DFT results

PBE0-D3(BJ) on r2SCAN+rVV10 geometries gives the reaction Ge-S + HCl → Ge-Cl + H-S of one molecule with one Ge-S bond in amorphous-phase GeS₂ (single reaction site picked for a low TS: breaking bond 2.35 Å, first shell of attacked Ge 2 S, first shell of leaving S 2 Ge, angle at leaving atom 83°) (remark: not checked against measurements; a learned potential made the glass) an energy of the molecule beside the bond before it reacts (relative to the free gas and the empty glass) of -0.20 eV.
r2SCAN+rVV10 gives the reaction Si-C + HBr → Si-Br + H-C of one molecule with one Si-C bond in amorphous SiOCN network in which 11% of the atoms are hydrogen (simulation cell Si₄₀O₄₀N₁₈C₁₀H₁₄) (at a single typical bond 1.86 Å long, where the attacked Si has 2 Si–O, 1 Si–N and 1 Si–C bonds and the leaving C has 2 C–H and 2 C–Si bonds, the reacting one at 109°, 110° and 112° to the others) (remark: not checked against measurements; the glass is a bond-switching model) an energy of the molecule beside the bond before it reacts (relative to the free gas and the empty glass) of -0.59 eV.
rev-vdW-DF2 on r2SCAN+rVV10 geometries gives the reaction Si-N + HCl → Si-Cl + H-N of one molecule with one Si-N bond in amorphous-phase Hf₂Si₂O₅N₂ (single site selected for low ETS, d(Si–N) = 1.7 Å, attacked Si bonded to 3 O + 1 N, leaving N to 2 Si + 2 Hf at θ = 88°, 121°, 142° from this bond) (remark: not checked against measurements; a learned potential made the glass; the search is unsure in glasses with a metal) an energy of the molecule beside the bond before it reacts (relative to the free gas and the empty glass) of 0.38 eV.
PBE0-D3(BJ) on r2SCAN+rVV10 geometries predicts that the reaction Si-H + HCl → Si-Cl + H2 of one molecule with one Si-H bond in silicon-rich hydrogenated amorphous silicon nitride (SiN:H) with 13% H (modelled as Si52N56H16) (at one 1.49 Å bond picked as typical, with the attacked Si bonded to 1 H, 1 N and 2 Si, and the leaving H to 1 Si) (remark: not checked against measurements; the glass is a bond-switching model) has an energy of the molecule beside the bond before it reacts (relative to the free gas and the empty glass) of -0.18 eV.